Simulation summary

Compound  System  Theory  Remark  Result
otherwise clean Si(001)-2x1 strained in plane by −3.0%  reaction PH2* → PH* + H* (decomposition of an adsorbed fragment; the group's H moves to a surface Si atom that is two bonds from its site, and its P atom bonds to a surface Si atom that is two bonds from its site) at the two atoms of one dimer (Si-PH2 and Si-H), 2.22 nm² slab cell  RPBE//r2SCAN+rVV10  r2SCAN+rVV10 missed its lab check on barriers; a bare dimer is flat rather than buckled in some state  activation barrier 1.02 eV; reverse barrier 1.08 eV
α-cristobalite SiO2(101) with 4.9 single silanols per nm²  reaction O-Zr(NMe2)3* → O-Zr(NMe2)(NMeCH2)* + HNMe2 (hydrogen transfer between ligands; following O-H* + Zr(NMe2)4 → O-Zr(NMe2)3* + HNMe2; the grafted Zr is bonded to one O and one OH of the surface), 1.63 nm² cell  HSE06-D3(BJ)//r2SCAN+rVV10  not checked against measurements; a lower path may exist  activation barrier 1.34 eV